DFT results

Ta4W3 (Cm) / r²SCAN / mean Bader atomic volume of tantalum: 15.9 Å^3 / mean Bader atomic volume of tungsten: 18.4 Å^3
In2 Pd5 (Pnma) / r²SCAN / resistivity × MFP, worst axis: 27.2 ×10⁻¹⁶ Ω m²